{"formula": "ferroelectric LiO3Ta", "case": "Nb incorporated on the Li sublattice", "xc": "HSE", "zero phonon line (hole capture at charge +3) [eV]": 3.79, "relaxation energy (hole capture at charge +3) [eV]": 1.23, "mean phonon energy (hole capture at charge +3) [meV]": 74, "lower bound on the Huang Rhys factor (hole capture at charge +3)": 16.8, "classical barrier to nonradiative capture (hole capture at charge +3) [eV]": 1.32, "emission peak if radiative (hole capture at charge +3) [eV]": 2.55}
{"formula": "2H-Se2W", "sg": "No. 194", "case": "Mo interstitial defect", "xc": "DD-RSH-CAM", "remark": "a lower state may be missing; this method missed its lab check on levels", "zero phonon line (electron capture at charge +2) [eV]": 1.06, "relaxation energy (electron capture at charge +2) [eV]": 0.07, "emission peak if radiative (electron capture at charge +2) [eV]": 0.99, "emission width at 300 K (electron capture at charge +2) [eV]": 0.14}
{"formula": "wurtzite BeO", "sg": "No. 186", "case": "Ca incorporated on the Be sublattice", "xc": "r²SCAN with HSE06 band edges + a polaron self-interaction correction", "remark": "the carriers may be the host's own", "zero phonon line (electron capture at charge +1) [eV]": 8.39, "relaxation energy (electron capture at charge +1) [eV]": 1.49, "mean phonon energy (electron capture at charge +1) [meV]": 103, "lower bound on the Huang Rhys factor (electron capture at charge +1)": 14.5, "classical barrier to nonradiative capture (electron capture at charge +1) [eV]": 8.02, "emission width at 300 K (electron capture at charge +1) [eV]": 0.94}
{"formula": "MgZn3Se4", "sg": "P-43m", "case": "Zr on Mg's site, an ordered alloy", "xc": "HSE", "zero phonon line (hole capture at charge +1) [eV]": 1.48, "relaxation energy (hole capture at charge +1) [eV]": 0.33, "mean phonon energy (hole capture at charge +1) [meV]": 24, "lower bound on the Huang Rhys factor (hole capture at charge +1)": 13.7, "classical barrier to nonradiative capture (hole capture at charge +1) [eV]": 0.99, "emission peak if radiative (hole capture at charge +1) [eV]": 1.15}
{"formula": "2H-MoS2", "sg": "P63/mmc", "case": "Au on Mo's site", "xc": "DD-RSH-CAM", "zero phonon line (electron capture at charge 0) [eV]": 0.70, "emission peak if radiative (electron capture at charge 0) [eV]": 0.66}
{"formula": "InAl3P4", "sg": "P-43m", "case": "Ca on In's site, an ordered alloy", "xc": "HSE", "remark": "not converged with the cell's size; a lower state may be missing; not checked against measurements", "zero phonon line (electron capture at charge 0) [eV]": 2.01, "relaxation energy (electron capture at charge 0) [eV]": 0.28, "mean phonon energy (electron capture at charge 0) [meV]": 34, "lower bound on the Huang Rhys factor (electron capture at charge 0)": 8.3, "classical barrier to nonradiative capture (electron capture at charge 0) [eV]": 2.64, "emission peak if radiative (electron capture at charge 0) [eV]": 1.73}
{"formula": "AlInP2", "sg": "No. 115", "case": "Au interstitial defect", "xc": "HSE", "remark": "a lower state may be missing; a charge may not be stable; this method missed its lab check on levels", "zero phonon line (hole capture at charge 0) [eV]": 1.65, "relaxation energy (hole capture at charge 0) [eV]": 0.55, "mean phonon energy (hole capture at charge 0) [meV]": 21, "classical barrier to nonradiative capture (hole capture at charge 0) [eV]": 0.56, "emission peak if radiative (hole capture at charge 0) [eV]": 1.10, "emission width at 300 K (hole capture at charge 0) [eV]": 0.41}
{"formula": "HfO4Zr", "sg": "No. 2", "case": "K interstitial defect, atomically ordered alloy", "xc": "HSE", "remark": "a lower state may be missing; the carriers may be the host's own; this method missed its lab check on levels", "zero phonon line (hole capture at charge 0) [eV]": 4.83, "relaxation energy (hole capture at charge 0) [eV]": 0.76, "emission peak if radiative (hole capture at charge 0) [eV]": 4.07, "emission width at 300 K (hole capture at charge 0) [eV]": 0.58}
{"formula": "GaAl3P4", "sg": "P-43m", "case": "Nb on Ga's site, an ordered alloy", "xc": "r²SCAN with HSE06 band edges", "zero phonon line (electron capture at charge +1) [eV]": 1.32, "relaxation energy (electron capture at charge +1) [eV]": 0.14, "mean phonon energy (electron capture at charge +1) [meV]": 45, "lower bound on the Huang Rhys factor (electron capture at charge +1)": 3.1, "classical barrier to nonradiative capture (electron capture at charge +1) [eV]": 2.45, "emission width at 300 K (electron capture at charge +1) [eV]": 0.22}
{"formula": "Te-I", "case": "P interstitial defect", "xc": "HSE", "remark": "an unsure finite-size correction; a lower state may be missing; a charge may not be stable; this method missed its lab check on levels", "zero phonon line (hole capture at charge 0) [eV]": 0.36}
{"formula": "MgSe8Zn7", "sg": "No. 216", "case": "Pb incorporated on the Zn sublattice, ordered alloy, Wyckoff position 4b, coordinated by 4 Se at an average distance of 2.47 Å", "xc": "HSE", "zero phonon line (electron capture at charge +1) [eV]": 1.49, "relaxation energy (electron capture at charge +1) [eV]": 0.31, "mean phonon energy (electron capture at charge +1) [meV]": 24, "lower bound on the Huang Rhys factor (electron capture at charge +1)": 13.3, "classical barrier to nonradiative capture (electron capture at charge +1) [eV]": 1.10, "emission peak if radiative (electron capture at charge +1) [eV]": 1.18}
{"formula": "HfSiO4", "sg": "I41/amd", "case": "Be on Si's site", "xc": "r²SCAN with HSE06 band edges + a polaron self-interaction correction", "zero phonon line (electron capture at charge -1) [eV]": 5.23, "relaxation energy (electron capture at charge -1) [eV]": 1.36, "mean phonon energy (electron capture at charge -1) [meV]": 63, "lower bound on the Huang Rhys factor (electron capture at charge -1)": 21.7, "classical barrier to nonradiative capture (electron capture at charge -1) [eV]": 2.75, "emission width at 300 K (electron capture at charge -1) [eV]": 0.75}
{"formula": "Al7InN8", "sg": "No. 8", "case": "Sr incorporated on the Al sublattice, chemically ordered alloy, 2a site, 4 N neighbors, mean bond length 1.91 Å", "xc": "DD-RSH-CAM", "remark": "a charge may not be stable; this method missed its lab check on levels", "zero phonon line (electron capture at charge 0) [eV]": 3.52, "relaxation energy (electron capture at charge 0) [eV]": 0.79, "mean phonon energy (electron capture at charge 0) [meV]": 67, "lower bound on the Huang Rhys factor (electron capture at charge 0)": 11.8, "classical barrier to nonradiative capture (electron capture at charge 0) [eV]": 2.36, "emission peak if radiative (electron capture at charge 0) [eV]": 2.73}
{"formula": "sphalerite (SZn)", "case": "W incorporated on the Zn sublattice", "xc": "DD-RSH-CAM", "zero phonon line (electron capture at charge +2) [eV]": 2.25, "relaxation energy (electron capture at charge +2) [eV]": 0.47, "mean phonon energy (electron capture at charge +2) [meV]": 35, "lower bound on the Huang Rhys factor (electron capture at charge +2)": 13.3, "classical barrier to nonradiative capture (electron capture at charge +2) [eV]": 1.70, "emission peak if radiative (electron capture at charge +2) [eV]": 1.78}
{"formula": "Al4AsSb3", "sg": "No. 215", "case": "Sn incorporated on the As sublattice, atomically ordered alloy", "xc": "HSE", "remark": "not checked against measurements", "zero phonon line (electron capture at charge 0) [eV]": 1.14}
{"formula": "wurtzite CdS", "sg": "P63mc", "case": "interstitial Pd", "xc": "r²SCAN+rVV10 with HSE06 band edges", "remark": "a lower state may be missing", "zero phonon line (electron capture at charge +1) [eV]": 1.41, "relaxation energy (electron capture at charge +1) [eV]": 0.40, "mean phonon energy (electron capture at charge +1) [meV]": 27, "lower bound on the Huang Rhys factor (electron capture at charge +1)": 15.0, "classical barrier to nonradiative capture (electron capture at charge +1) [eV]": 0.64, "emission width at 300 K (electron capture at charge +1) [eV]": 0.35}
{"formula": "rhombohedral LiNbO3", "sg": "No. 161", "case": "Mn incorporated on the Li sublattice", "xc": "r²SCAN with HSE06 band edges", "remark": "this method missed its lab check on levels", "zero phonon line (hole capture at charge +2) [eV]": 2.73, "relaxation energy (hole capture at charge +2) [eV]": 1.26, "mean phonon energy (hole capture at charge +2) [meV]": 60, "lower bound on the Huang Rhys factor (hole capture at charge +2)": 21.0, "classical barrier to nonradiative capture (hole capture at charge +2) [eV]": 0.43, "emission width at 300 K (hole capture at charge +2) [eV]": 0.71}
{"formula": "MgO2Zn", "sg": "No. 26", "case": "Ba incorporated on the Zn sublattice, atomically ordered alloy", "xc": "r²SCAN with HSE06 band edges + a polaron self-interaction correction", "zero phonon line (electron capture at charge +1) [eV]": 3.23, "relaxation energy (electron capture at charge +1) [eV]": 0.81, "mean phonon energy (electron capture at charge +1) [meV]": 52, "lower bound on the Huang Rhys factor (electron capture at charge +1)": 15.5, "classical barrier to nonradiative capture (electron capture at charge +1) [eV]": 1.83, "emission width at 300 K (electron capture at charge +1) [eV]": 0.55}
{"formula": "AlGa3P4", "sg": "No. 215", "case": "Ti incorporated on the Al sublattice, atomically ordered alloy", "xc": "r²SCAN with HSE06 band edges", "remark": "this method missed its lab check on levels", "zero phonon line (electron capture at charge +1) [eV]": 1.30, "relaxation energy (electron capture at charge +1) [eV]": 0.13, "mean phonon energy (electron capture at charge +1) [meV]": 38, "lower bound on the Huang Rhys factor (electron capture at charge +1)": 3.5, "classical barrier to nonradiative capture (electron capture at charge +1) [eV]": 2.53, "emission width at 300 K (electron capture at charge +1) [eV]": 0.21}
{"formula": "cristobalite-like GeSe2", "sg": "No. 122", "case": "Mn incorporated on the Ge sublattice", "xc": "DD-RSH-CAM", "remark": "this method missed its lab check on levels", "zero phonon line (electron capture at charge -1) [eV]": 1.66, "relaxation energy (electron capture at charge -1) [eV]": 0.15, "mean phonon energy (electron capture at charge -1) [meV]": 29, "lower bound on the Huang Rhys factor (electron capture at charge -1)": 5.1, "classical barrier to nonradiative capture (electron capture at charge -1) [eV]": 3.91, "emission peak if radiative (electron capture at charge -1) [eV]": 1.52}
{"formula": "orthorhombic Sb2Se3", "case": "Au incorporated on the Sb sublattice, Wyckoff position 4c, coordinated by 6 Se at an average distance of 2.95 Å", "xc": "DD-RSH-CAM", "remark": "a charge may not be stable", "zero phonon line (electron capture at charge -1) [eV]": 0.74}
{"formula": "BiSbTe3", "sg": "No. 10", "case": "Ga incorporated on the Bi sublattice, atomically ordered alloy", "xc": "r²SCAN+rVV10 with HSE06 band edges", "remark": "an unsure finite-size correction; a lower state may be missing; a charge may not be stable; this method missed its lab check on levels", "zero phonon line (hole capture at charge -1) [eV]": 0.37, "relaxation energy (hole capture at charge -1) [eV]": 0.17, "classical barrier to nonradiative capture (hole capture at charge -1) [eV]": 0.06}
{"formula": "rhombohedral BaO3Ti", "case": "W interstitial defect", "xc": "DD-RSH-CAM", "remark": "a lower state may be missing; an unsure finite-size correction; the guest may have taken a host atom's site; this method missed its lab check on levels", "zero phonon line (electron capture at charge +6) [eV]": 2.62, "relaxation energy (electron capture at charge +6) [eV]": 1.67, "emission peak if radiative (electron capture at charge +6) [eV]": 0.95, "emission width at 300 K (electron capture at charge +6) [eV]": 0.80}
{"formula": "GaAl7N8", "sg": "Cm", "case": "Ag on Ga's site, an ordered alloy", "xc": "DD-RSH-CAM", "zero phonon line (electron capture at charge -1) [eV]": 3.04, "relaxation energy (electron capture at charge -1) [eV]": 0.64, "mean phonon energy (electron capture at charge -1) [meV]": 77, "lower bound on the Huang Rhys factor (electron capture at charge -1)": 8.4, "classical barrier to nonradiative capture (electron capture at charge -1) [eV]": 2.23, "emission peak if radiative (electron capture at charge -1) [eV]": 2.40}
{"formula": "SeZn", "case": "Pt incorporated on the Zn sublattice", "xc": "HSE", "zero phonon line (hole capture at charge -1) [eV]": 1.63, "relaxation energy (hole capture at charge -1) [eV]": 0.26, "mean phonon energy (hole capture at charge -1) [meV]": 20, "lower bound on the Huang Rhys factor (hole capture at charge -1)": 13.1, "classical barrier to nonradiative capture (hole capture at charge -1) [eV]": 1.78, "emission peak if radiative (hole capture at charge -1) [eV]": 1.36}
{"formula": "Ga7AlAs8", "sg": "F-43m", "case": "Ba on Ga's site, an ordered alloy, on the 24g site with 4 As neighbours at a mean 2.46 Å", "xc": "HSE", "remark": "not checked against measurements", "zero phonon line (electron capture at charge 0) [eV]": 0.81, "relaxation energy (electron capture at charge 0) [eV]": 0.33, "mean phonon energy (electron capture at charge 0) [meV]": 16, "lower bound on the Huang Rhys factor (electron capture at charge 0)": 20.9, "classical barrier to nonradiative capture (electron capture at charge 0) [eV]": 0.17, "emission peak if radiative (electron capture at charge 0) [eV]": 0.48}
{"formula": "MgSe2Zn", "sg": "No. 115", "case": "Sc incorporated on the Zn sublattice, atomically ordered alloy", "xc": "HSE", "remark": "this method missed its lab check on levels", "zero phonon line (hole capture at charge 0) [eV]": 2.78, "relaxation energy (hole capture at charge 0) [eV]": 0.29, "mean phonon energy (hole capture at charge 0) [meV]": 30, "lower bound on the Huang Rhys factor (hole capture at charge 0)": 9.9, "classical barrier to nonradiative capture (hole capture at charge 0) [eV]": 5.25, "emission peak if radiative (hole capture at charge 0) [eV]": 2.49}
{"formula": "Al7BN8", "sg": "No. 8", "case": "Ni interstitial defect, atomically ordered alloy", "xc": "DD-RSH-CAM", "remark": "a lower state may be missing; this method missed its lab check on levels", "zero phonon line (hole capture at charge 0) [eV]": 3.83, "relaxation energy (hole capture at charge 0) [eV]": 0.84, "mean phonon energy (hole capture at charge 0) [meV]": 89, "lower bound on the Huang Rhys factor (hole capture at charge 0)": 9.5, "classical barrier to nonradiative capture (hole capture at charge 0) [eV]": 2.64, "emission peak if radiative (hole capture at charge 0) [eV]": 2.98}
{"formula": "CN4Si2", "sg": "No. 41", "case": "Ba incorporated on the Si sublattice", "xc": "HSE", "zero phonon line (electron capture at charge -1) [eV]": 3.77, "relaxation energy (electron capture at charge -1) [eV]": 1.08, "mean phonon energy (electron capture at charge -1) [meV]": 97, "classical barrier to nonradiative capture (electron capture at charge -1) [eV]": 1.68, "emission peak if radiative (electron capture at charge -1) [eV]": 2.69, "emission width at 300 K (electron capture at charge -1) [eV]": 0.78}
{"formula": "Ge4SSe3", "sg": "No. 2", "case": "Pt incorporated on the Ge sublattice, ordered alloy, Wyckoff position 2i with 1 S and 2 Se neighbors at an average distance of 2.53 Å", "xc": "r²SCAN+rVV10 with HSE06 band edges", "zero phonon line (hole capture at charge -1) [eV]": 0.78, "relaxation energy (hole capture at charge -1) [eV]": 0.41}
{"formula": "CuAu-ordered AlAs2Ga", "sg": "No. 115", "case": "Ni interstitial defect, atomically ordered alloy", "xc": "r²SCAN with HSE06 band edges", "remark": "a lower state may be missing", "zero phonon line (electron capture at charge +1) [eV]": 1.41, "relaxation energy (electron capture at charge +1) [eV]": 0.14, "mean phonon energy (electron capture at charge +1) [meV]": 31, "lower bound on the Huang Rhys factor (electron capture at charge +1)": 4.4, "classical barrier to nonradiative capture (electron capture at charge +1) [eV]": 2.98, "emission width at 300 K (electron capture at charge +1) [eV]": 0.21}
{"formula": "CdI2-type HfS2", "case": "Ni incorporated on the Hf sublattice", "xc": "r²SCAN+rVV10 with HSE06 band edges", "remark": "a charge may not be stable; this method missed its lab check on levels", "zero phonon line (hole capture at charge -2) [eV]": 0.94, "relaxation energy (hole capture at charge -2) [eV]": 0.54, "mean phonon energy (hole capture at charge -2) [meV]": 22, "lower bound on the Huang Rhys factor (hole capture at charge -2)": 24.2, "classical barrier to nonradiative capture (hole capture at charge -2) [eV]": 0.07}